First-principles data

ordered Sc2Te0.25S0.75 [I4mm]
functional: r2SCAN meta-GGA
remark: doubtful: the cell and its end members may not have kept one structure
energy of mixing from Sc2S and Sc2Te in the P4/nmm structure: 81.67 meV/atom